HSE06 ΔSCF on r2SCAN+rVV10 geometries run on bare GaAs(110), W atom (in F5W; bonded to 5 F, and to As of the surface) of the adsorbed product of the step WF6 → WF5* + F*, coverage 0.74 per nm² (remark: not checked against measurements; the product may have lower forms; less sure, as electrons probably drifted into a level that the hole pulls down; less sure for a transition metal in a compound) finished: W 4f7/2 core-level shift with respect to W bound to 6 F atoms in gaseous WF6 = -5.73 eV